Computed values

Calculations on the (101) tetragonal ordered HgSn$_{0.5}$Si$_{0.5}$As$_{2}$ surface (#82) with r²SCAN yield a surface formation energy of 0.54 J m⁻².
Calculations on a (021) slab of orthorhombic scandium cobalt silicide (Sc$_{2}$Co$_{3}$Si$_{5}$) (#72) with r²SCAN yield a surface formation energy of 1.78 J m⁻².
Calculations on the (11-22) surface of CaCoIO6 (P312) (no spin) with r²SCAN yield a surface formation energy of 1.23 J m⁻².
With r²SCAN, we obtain for a (20$\bar{1}$) slab of monoclinic calcium palladium silicide (Ca$_{3}$PdSi$_{3}$) (#12) a surface formation energy of 0.65 J m⁻².
With r²SCAN, we obtain for the (131) surface of Ba2YAs3 (C2/m) a surface formation energy of 0.02 J m⁻².
With r²SCAN, we obtain for the (111) double perovskite WMgCa$_{2}$O$_{6}$ surface a surface formation energy of 1.28 J m⁻².
Calculations on the (001) scheelite-type ZrGeO$_{4}$ surface with r²SCAN yield a surface formation energy of 1.14 J m⁻².
Calculations on a (031) slab of orthorhombic strontium sulfide (SrS$_{3}$) (#41) with r2SCAN+rVV10 yield a surface formation energy of 0.61 J m⁻².
With r²SCAN, we obtain for the (01$\bar{1}$8) rhombohedral Sc$_{3}$GeTe$_{2}$ surface (#166) a surface formation energy of 0.85 J m⁻².
Calculations on the (22-1) surface of N2S3O (Cc) with r2SCAN+rVV10 yield a surface formation energy of 0.15 J m⁻².
With r²SCAN, we obtain for a (131) slab of orthorhombic erbium cadmium sulfide (Er$_{4}$CdS$_{2}$) (#63) a surface formation energy of 1.08 J m⁻².
With r²SCAN, we obtain for the (112) tetragonal Cr$_{5}$B$_{2}$P surface (#140) a surface formation energy of 2.69 J m⁻².
With r²SCAN, we obtain for the (110) tetragonal Mg-Ti-Co compound MgTi$_{4}$Co$_{5}$ surface (#123) a surface formation energy of 2.24 J m⁻².
Calculations on the (100) surface of Sr2AlSbO6 (Fm-3m) with r2SCAN+rVV10 yield a surface formation energy of 1.61 J m⁻².
With r²SCAN, we obtain for a (111) slab of cubic nickel zinc silicide (Ni$_{2}$Zn$_{3}$Si) (#227) (spin-restricted) a surface formation energy of 1.64 J m⁻².
Calculations on a (20$\bar{2}$1) slab of trigonal calcium magnesium phosphide (CaMg$_{2}$P$_{2}$) (#164) with r²SCAN yield a surface formation energy of 0.88 J m⁻².
With r²SCAN, we obtain for a (221) slab of cubic titanium vanadium germanide (TiV$_{6}$Ge) (#200) a surface formation energy of 2.54 J m⁻².
Calculations on the (10$\bar{1}$0) hexagonal Ba$_{3}$IrC$_{3}$N$_{3}$ surface (#176) with r²SCAN yield a surface formation energy of 0.48 J m⁻².
With r²SCAN, we obtain for the (30$\bar{3}$1) hexagonal Ni$_{6}$GeSb surface (#187) (spin-restricted) a surface formation energy of 1.62 J m⁻².
Calculations on the (111) monoclinic Al$_{2}$Te$_{4}$O$_{11}$ surface (#14) with r²SCAN (remark: perhaps lowered by a distortion) yield a surface formation energy of 0.62 J m⁻².
With r²SCAN, we obtain for the (10-14) surface of K2VTe3O12 (R-3m) a surface formation energy of 0.71 J m⁻².
Calculations on the (211) tetragonal ordered AlSb$_{0.5}$As$_{0.5}$ surface (#122) with r2SCAN+rVV10 yield a surface formation energy of 0.94 J m⁻².
Calculations on the (10-11) surface of NaSr3IrO6 (R-3c) with r²SCAN yield a surface formation energy of 1.19 J m⁻².
With r2SCAN+rVV10, we obtain for the (001) surface of K2CN2 (C2/m) a surface formation energy of 0.34 J m⁻².